Computed values

The neutral V_O defect (next to 2 Ti) in ordered Hf0.5Ti0.5O2 [Pmc21] (24-atom cell) was studied in PBE, where its average outward breathing displacement of the defect's nearest neighbours equals -0.011 Å and its largest host-atom relaxation distance equals 0.200 Å.

Within PBEsol, a neutral Ti vacancy in ZrTiN2 [R-3m] (28-atom cell) is found to have an average outward breathing displacement of the defect's nearest neighbours of 0.108 Å and a largest host-atom relaxation distance of 0.116 Å.

Within r2SCAN, a neutral Y-on-In antisite (site 1 of 2) in YSc2In2N5 [R3m] (30-atom cell) is found to have an average outward breathing displacement of the defect's nearest neighbours of 0.029 Å and a largest host-atom relaxation distance of 0.051 Å.

Within PBEsol, the neutral V_O defect (site 8 of 8) in ordered Si0.5Ge0.5O2 [P1] (24-atom cell) is found to have an average outward breathing displacement of the defect's nearest neighbours of -0.227 Å.

The neutral Co_Pd defect in L12-ordered CoPd3 (32-atom cell) was studied in PBE, where its average outward breathing displacement of the defect's nearest neighbours equals -0.046 Å and its largest host-atom relaxation distance equals 0.052 Å.

The neutral V_S defect (site 1 of 3) in ordered SnS1.5Te0.5 [P3m1] (24-atom cell) was studied in PBE+D3(BJ), where its average outward breathing displacement of the defect's nearest neighbours equals 0.027 Å and its largest host-atom relaxation distance equals 0.640 Å.

The neutral W_Al defect (site 3 of 4) in Ti2WAl9 [P4/mmm] (24-atom cell) was studied in PBEsol, where its average outward breathing displacement of the defect's nearest neighbours equals -0.039 Å and its largest host-atom relaxation distance equals 0.065 Å.

The neutral Vac_Mo defect in MoVTe4 [P-6m2] (24-atom cell) was studied in rev-vdW-DF2, where its average outward breathing displacement of the defect's nearest neighbours equals -0.066 Å and its largest host-atom relaxation distance equals 0.084 Å.